DFT results

1. alpha-quartz SiO2 (P3221): non-SCC DFTB (tight binding) energy per atom referenced to the Fd3̄m structure -28.78 meV per atom
2. 1T-HfS2 (P-3m1): r2SCAN+D3(BJ) energy per atom referenced to the Fd3̄m structure -8.96 meV per atom
3. In₃S₄ (P4̄3m): revTPSS (remark: doubtful: it includes the strain energy of another functional's geometry) energy per atom referenced to the Fd3̄m structure 83.25 meV per atom